When LiC6 (space group Cmmm, No. 65) is calculated with DFT (r2SCAN), the formation energy is 0.0 eV per atom.
We ran r2SCAN+rVV10 on AuNa2Sb (space group Cmcm, No. 63) and found that its formation energy is -0.5 eV per atom.
We ran DFT (r2SCAN) on SnCs2Br2Cl4 (space group I4/mmm, No. 139) and found that its formation energy is -1.7 eV per atom.
When Mg8AgLu2LiS12 (space group P2/m, No. 10) is calculated with DFT (r2SCAN), the formation energy is -1.7 eV per atom.
When Mg6TlNaS8 (space group Fm-3m, No. 225) is calculated with DFT (r2SCAN), the formation energy is -1.4 eV per atom.
When SnCoAg2S4 (space group I-4, No. 82) is calculated with r2SCAN+rVV10, the formation energy is -0.4 eV per atom.
We ran r2SCAN+rVV10 on BiAu3Y3Sb3 (space group R3c, No. 161) and found that its formation energy is -0.9 eV per atom.
When SrAl2O7B2 (space group P-6, No. 174) is calculated with DFT (r2SCAN), the formation energy is -3.1 eV per atom.
We ran r2SCAN+rVV10 on Cd4As2Br3 (space group Pa-3, No. 205) and found that its formation energy is -0.6 eV per atom.
We ran r2SCANh on BiTaO4 (bismuth tantalate) (space group C2/c, No. 15) and found that its formation energy is -2.4 eV per atom.
When Nb2Ti3C3N2 (space group P-3m1, No. 164) is calculated with DFT (r2SCAN), the formation energy is -1.2 eV per atom.
When HfSe2S (space group P21/m) is calculated with HSE06+D3, the formation energy is -1.3 eV per atom.
When Ca4La3Mg5Ag6Au5Te7 (space group P4mm) is calculated with DFT (PBEsol), the formation energy is -0.9 eV per atom.
Measurements on GaCo (B2, Pm-3m) find a formation enthalpy of -71 kJ/mol. We ran DFT (r2SCAN) on GaCo (space group P-31m, No. 162) and found that its formation energy is -0.2 eV per atom.
We ran DFT (r2SCAN) on Bi2O2Te (space group C2/m) and found that its formation energy is -0.9 eV per atom.
We ran DFT (r2SCAN) on Mg3B4O (space group R-3m, No. 166) and found that its formation energy is -0.8 eV per atom.
When Cd3SiAs6 (space group Pnn2) is calculated with r2SCAN+rVV10, the formation energy is -0.1 eV per atom.
We ran r2SCAN+rVV10 on TaSiAs (space group P4/nmm) and found that its formation energy is -0.6 eV per atom.
When Si3B4O12 (space group P1, No. 1) is calculated with r2SCAN+rVV10, the formation energy is -2.8 eV per atom.
When V2TcFe (space group Fm-3m) is calculated with DFT (r2SCAN), the formation energy is -0.2 eV per atom.
We ran DFT (r2SCAN) on MgTeO4 (space group Cmmm) and found that its formation energy is -1.8 eV per atom.
We ran hybrid DFT (HSE06) on ordered Ge0.5Si0.5 (space group P63mc, No. 186) and found that its formation energy is 0.0 eV per atom.
We ran r2SCAN+rVV10 on Ir2RhNi2 (space group C2/m, No. 12) and found that its formation energy is 0.0 eV per atom.
When ZrNb2WO20As4 (space group I4, No. 79) is calculated with r2SCAN+rVV10, the formation energy is -2.1 eV per atom.
We ran DFT (r2SCAN) on Ta2Ti2SrBa2NaO12 (space group R-3m, No. 166) and found that its formation energy is -3.2 eV per atom.
We ran DFT (r2SCAN) on Be2RuFe2Si3 (space group P4/mmm, No. 123) and found that its formation energy is -0.3 eV per atom.
We ran DFT (r2SCAN) on ZnIr5NiLi3 (space group Cm, No. 8) and found that its formation energy is -0.2 eV per atom.
We ran DFT (r2SCAN) on SnGa2LiSb (space group P-4m2, No. 115) and found that its formation energy is -0.3 eV per atom.
When MgIn2SnN4 (space group Pmn21) is calculated with DFT (r2SCAN), the formation energy is -0.3 eV per atom.
When ZnCdSi2As4 (space group I-4, No. 82) is calculated with r2SCAN+rVV10, the formation energy is -0.2 eV per atom.
When WCuBa2O6 (space group Cmc21, No. 36) is calculated with r2SCAN+U, the formation energy is -2.5 eV per atom.
When InBiRbCl6 (space group F-43m, No. 216) is calculated with DFT (r2SCAN), the formation energy is -1.4 eV per atom.